* elementary step NH2NH* + * → NHNH* + H* on Ir(111): rev-vdW-DF2 (remark: not checked against measurements) reaction energy at infinite separation of the adsorbed species 0.25 eV
* bare GaN(10-10) surface, reaction Zn(C2H5)2(g) → ZnC2H5* + C2H5* (dissociative adsorption; ZnC2H5 goes to the N atom and C2H5 to the Ga atom) at two bonded surface atoms (bare Ga and bare N), 1.32 nm² cell: ωB97M-V//r2SCAN+rVV10 (remark: not checked against measurements) ΔE_rxn from the separated reactants to the product -2.79 eV
* decomposition of chemisorbed or physisorbed NH2 to surface-bound NH and H on Al/Ni-terminated NiAl(110): r2SCAN+rVV10//rev-vdW-DF2 (remark: not checked against measurements) reaction energy at infinite separation of the adsorbed species -0.35 eV
* splitting of chemisorbed SiI3CH3 into adsorbed SiI2CH3 and an iodine adatom on Si-terminated C54-type TiSi2(111): r2SCAN+rVV10//rev-vdW-DF2 (remark: not checked against measurements) reaction energy at infinite separation of the adsorbed species -0.96 eV
* elementary step SiCl4* + * → SiCl3* + Cl* on Mo(110): rev-vdW-DF2 (remark: not checked against measurements) reaction energy at infinite separation of the adsorbed species -2.79 eV
* amorphous Si3N4 with 4.3 NH2 and 4.3 NH per nm², carrying the product of N-H* + Ru(EtCp)2 → N-Ru(EtCp)* + EtCpH, reaction Ru(EtCp)* + H2 → RuH* + EtCpH, 1.16 nm² cell: HSE06-D3(BJ)//r2SCAN+rVV10 (remark: not checked against measurements; a structure isn't fully relaxed; its edge-sharing tetrahedra may be unusually reactive; one patch of a glass that a learned potential made; the precursor's own reaction is doubtful; the slab has a lower form) reaction energy to the adsorbed products, relative to the separated reactants 0.67 eV, gaseous product desorption energy 2.42 eV
* AlN(0001), with NH2 on three in four of the top Al atoms and NH3 on the rest, reaction Mo(CO)6 → Mo(CO)5* + CO, 1.00 nm² cell: ωB97M-V//r2SCAN+rVV10 (remark: not checked against measurements; the polar slab has an unscreened field) reaction energy to the adsorbed products, relative to the separated reactants -0.06 eV, reaction energy to the fully separated products, referenced to the separated reactants 0.14 eV, gaseous product desorption energy 0.20 eV
* the reaction CH3C(CH)CH2* → CH3C(CH)CH* + H* on N-terminated ε-TaN(10-11): rev-vdW-DF2 (remark: not checked against measurements) reaction energy at infinite separation of the adsorbed species -0.62 eV
* SiI2CH3* → CH3* + SiI2* on Si-terminated Mo3Si(110): optB88-vdW//rev-vdW-DF2 (remark: not checked against measurements) reaction energy at infinite separation of the adsorbed species 0.38 eV
* α-cristobalite SiO2(101) with 4.9 single silanols per nm², etch step (*CH2)(*O)2SiF + CH3F(g) → (*O)2SiF2 + *CH2(CH3) (CH3F breaking the Si-C back bond; CH2 in place of one of the site's O neighbours), 1.63 nm² cell: ωB97M-V//r2SCAN+rVV10 (remark: not checked against measurements; the product probably lies well above its usual form) ΔE from the separated reactants to the product -1.02 eV
* amorphous Si2N2O, reaction Si-N + NH3 → Si-NH2 + H-N of one molecule with one Si-N bond, mean over 3 typical bonds: PBE0-D3(BJ) on r2SCAN+rVV10 geometries (remark: the same calculation in r2SCAN+rVV10 missed its lab check on reaction energies; a learned potential made the glass; at some sites the attacked bond doesn't fully break) reaction energy relative to the gas-phase molecule and the pristine glass (negative = exothermic) 1.49 eV
* (110) surface of tungsten carrying 3.5 Br per nm² on the terrace, etch step *WBr3 + *Br → WBr4(g) (the W is an adatom, and takes Br from the terrace), 1.13 nm² cell: r2SCAN+rVV10 (remark: not checked against measurements; the initial surface has a lower form; the open-shell product is less sure) ΔEr for forming the separated products 6.28 eV
* SiCl(CH3)2* fragmentation step giving SiClCH3* + CH3* on an Ru(0001) slab: rev-vdW-DF2 (remark: not checked against measurements) reaction energy at infinite separation of the adsorbed species -0.49 eV
* the reaction SiHCl2* → SiCl2* + H* on Si-terminated tetragonal MoSi2(112): RPBE//rev-vdW-DF2 (remark: not checked against measurements) reaction energy at infinite separation of the adsorbed species -0.06 eV
* reaction SiN(CH3)2* → N(CH3)2* + Si* on Si-terminated IrSi(011) (axes b < a < c): r2SCAN+rVV10//rev-vdW-DF2 (remark: not checked against measurements) reaction energy at infinite separation of the adsorbed species 0.07 eV
* amorphous MoO3 with 4.1 × 10¹⁴ OH/cm² (model of Mo native oxide), reaction O-H* + MoCl5 → O-MoCl4* + HCl at a full inhibitor layer of aniline (bound by aniline + OH* → C6H6N* + H2O; 2.7 per nm²), 1.46 nm² cell: r2SCAN+rVV10 (remark: not checked against measurements; one patch of a glass that a learned potential made) reaction energy to the fully separated products, referenced to the separated reactants -0.79 eV
* surface reaction CH2C(O)CHCC(ads) → CH2CCHCC(ads) + O(ads) on ScSi(010) with mixed Sc/Si termination (c < a < b): RPBE//rev-vdW-DF2 (remark: not checked against measurements; the program warned about an electronic state) reaction energy at infinite separation of the adsorbed species -0.10 eV
* SiBrN(CH3)2* → N(CH3)2* + SiBr* on Si-terminated TaSi2(10-12): rev-vdW-DF2 (remark: not checked against measurements) reaction energy at infinite separation of the adsorbed species -0.21 eV
* cyclo[CH(O)CH2CH2CHCHCH]_ad + O_ad → cyclo[CH(O)CH2CHCHCHCH]_ad + OH_ad on the (111) surface of Rh: rev-vdW-DF2 (remark: not checked against measurements) reaction energy at infinite separation of the adsorbed species 0.12 eV
* 4H-SiC(0001) with 1 ML of OH (one atop each surface Si), reaction OH* + BuSH → SBu* + H2O (BuSH = butanethiol), 0.98 nm² cell: HSE06-D3(BJ)//r2SCAN+rVV10 (remark: not checked against measurements; on the hexagonally stacked one of this polytype's two terraces) reaction energy to the adsorbed products, relative to the separated reactants 0.34 eV, reaction energy to the fully separated products, referenced to the separated reactants 0.64 eV, gaseous product desorption energy 0.30 eV
* Si(111), with one H on each top Si atom, etch step (*Si)SiBr3 + Br(g) → *Si• + SiBr4(g) (Br• breaking the last Si-Si back bond), 1.15 nm² cell: rev-vdW-DF2//r2SCAN+rVV10 (remark: not checked against measurements; its electronic state is in doubt; without the halogen atom's spin-orbit coupling) reaction energy to the adsorbed products, referenced to the separated reactants, excluding desorption -1.22 eV
* the reaction CoCl* → Co* + Cl* on Al/Co-terminated CoAl(110): r2SCAN+rVV10//rev-vdW-DF2 (remark: this method puts whole depositions too far uphill; the energy of spin polarization is rev-vdW-DF2's; the program warned about an electronic state; the slab's lower magnetic state isn't used) reaction energy at infinite separation of the adsorbed species -0.05 eV
* Al(CH3)2F* → Al(CH3)F* + CH3* on Al/Ir-terminated IrAl(110): RPBE//rev-vdW-DF2 (remark: this method puts whole depositions too far uphill) reaction energy at infinite separation of the adsorbed species -0.30 eV
* a-Al2O3 with an OH site density of 7.2 sites/nm², reaction [C4H9O3P]H* + MoOCl4 → [C4H9O3P]MoOCl3* + HCl at a full inhibitor layer of butylphosphonic acid (bound by BuPO3H2 + OH* → PC4H10O3* + H2O; 5.4 per nm²), less one molecule per cell,, 1.11 nm² cell: r2SCAN+rVV10 (remark: not checked against measurements; a chelated product may be lower; one patch of a glass that a learned potential made; the reference layer relaxed to a lower form; the slab has a lower form) reaction energy to the adsorbed products, relative to the separated reactants -0.48 eV, reaction energy to the fully separated products, referenced to the separated reactants -0.33 eV
* amorphous HfO2 with 6.7 OH per nm², reaction O-[C6H11]* + MoO2Cl2 → O-MoOCl2(O[C6H11])* at a full inhibitor layer of 3-hexyne (bound by hexyne + H* → C6H11*; 2.5 per nm²), 1.19 nm² cell: optB88-vdW//r2SCAN+rVV10 (remark: not checked against measurements; one patch of a glass that a learned potential made) reaction energy to the adsorbed products, relative to the separated reactants -1.26 eV
* hydroxylated monoclinic ZrO2 (-111) surface with a bridging OH density of 4.5 nm⁻², reaction O-H* + Ru(PhEt)(Et-chd) → O-Ru(Et-chd)(PhEt·H)* (Ru(PhEt)(Et-chd) = (1-ethyl-1,4-cyclohexadiene)(ethylbenzene)ruthenium), 1.33 nm² cell: optB88-vdW//r2SCAN+rVV10 (remark: not checked against measurements) reaction energy to the adsorbed products, relative to the separated reactants -0.17 eV
* the reaction AlH(CH3)F* → Al(CH3)F* + H* on Al/Rh-terminated RhAl(110): rev-vdW-DF2 (remark: this method puts whole depositions too far uphill) reaction energy at infinite separation of the adsorbed species 0.03 eV
* clean TiN(100) surface, reaction Ru(EtCp)2 → C14H17Ru* + H* (by C-H scission, on the surface's metal atoms; Ru(EtCp)2 = bis(ethylcyclopentadienyl)ruthenium) at a full inhibitor layer of dichlorodimethylsilane (bound by SiMe2Cl2 → SiC2H6Cl* + Cl*; 1.7 per nm²), less one molecule per cell,, 1.78 nm² cell: rev-vdW-DF2//r2SCAN+rVV10 (remark: not checked against measurements; its electronic state is in doubt; other bonds change too) reaction energy to the adsorbed products, relative to the separated reactants -0.04 eV
* elementary step CH2CHCHO* + * → CHCHCHO* + H* on Cu(111): rev-vdW-DF2 (remark: not checked against measurements) reaction energy at infinite separation of the adsorbed species 0.55 eV
* *AlH2Cl → *AlHCl + *H on Al3Ti(110) (Al-terminated): RPBE//rev-vdW-DF2 (remark: this method puts whole depositions too far uphill) reaction energy at infinite separation of the adsorbed species 0.10 eV
* the reaction Mo(N(CH3)2)4(NH)* → Mo(N(CH3)2)4* + NH* on Mo/N-terminated β-Mo2N(001): RPBE//rev-vdW-DF2 (remark: this method puts whole depositions too far uphill) reaction energy at infinite separation of the adsorbed species 0.20 eV
* reaction Al(CH3)2Cl* → Al(CH3)2* + Cl* on Al-terminated θ-CuAl2(001) precovered with 15.7 Al per nm², 1.46 nm² cell: r2SCAN+rVV10//rev-vdW-DF2 (remark: this method puts whole depositions too far uphill; the surface itself rearranges) reaction energy at infinite separation of the adsorbed species 0.14 eV